rev-vdW-DF2//r²SCAN+rVV10 gives hydroxylated monoclinic HfO2(-111), with 2.3 terminal OH and 2.3 bridging OH per nm², after replacing 3.1 OH per nm² by Br (1.31 nm² cell) a vacuum level shift relative to the unmodified surface, referenced to the electrostatic potential deep in the slab of 0.69 eV.
HSE06 at r²SCAN's lattice predicts that Al(Si) in beta-silicon nitride (charge -1, Cs symmetry, atom: the defect's Al, with 4 N as neighbours) has a highest single-atom vibrational wavenumber with all other atoms frozen of 539 cm-1.